rhombohedral Y$_{2}$NiZnO$_{6}$ (11-20) surface (#148), 10.9 Å thick film; DFT (r2SCAN); electron affinity (EA) 5.71 eV